Computed values

atomic carbon adsorbed on tetragonal WSi2(112) with Si termination; rev-vdW-DF2 (remark: the surface itself rearranges); minimum adsorbate–surface C–Si distance: 1.80 Å; minimum adsorbate–surface C–W distance: 2.09 Å
CH2 adsorbed on Si-terminated MnP-type RhSi(011) (axes b < a < c); rev-vdW-DF2; minimum adsorbate–surface C–Si distance: 1.83 Å; minimum adsorbate–surface C–Rh distance: 2.26 Å; maximum C-H bond length within the adsorbate: 1.10 Å